formula & system & method & remark & BE(N 1s) relative to E_vac of the surface prior to adsorption (single-line experimental calibration) [eV] \\
\hline
clean monoclinic ZrO2(-111) slab & N atom (bonded to 2 C and Si) of intact adsorbed SiH(NMe2)3, coverage = 0.75/nm2 & PBEsol ΔSCF on r2SCAN+rVV10 geometries & its lab check passed, but had no case like this & 403.19 \\